Q: What does ωB97M-V//ωB97X-D3(BJ) give for the gas-phase ion-pair formation e⁻ + WCp → W⁺ + Cp⁻ + e⁻ (remark: not checked against measurements; a ground state's spin is unsure; a structure keeps a stray imaginary mode)?
A: The thermochemical threshold energy at 0 K is 9.17 eV.

Task: estimate the ωB97M-V//ωB97X-D3(BJ) result for the gas-phase dissociative ionization e⁻ + BCl2(OEt) → BCl2 + OEt⁺ (rearranged) + 2 e⁻ (remark: not checked against measurements).
Answer: thermochemical threshold energy at 0 K 12.13 eV

Task: estimate the CCSD(T)//ωB97X-D3(BJ) result for the gas-phase ion-pair formation e⁻ + AlHMeCl → AlHMe⁺ + Cl⁻ + e⁻ (remark: not checked against measurements).
Answer: thermochemical threshold energy at 0 K 8.28 eV

Q: What does CCSD(T)//ωB97X-D3(BJ) give for the gas-phase dissociative ionization e⁻ + AlH(OH2) → AlH + H2O⁺ + 2 e⁻ (remark: not checked against measurements; a structure keeps a stray imaginary mode)?
A: The thermochemical threshold energy at 0 K is 12.91 eV.